[r²SCAN] Cd2LuYP2O2 (P2/m, no. 10): mean bond length between the Cd site and its 7 nearest neighbours = 2.790 Å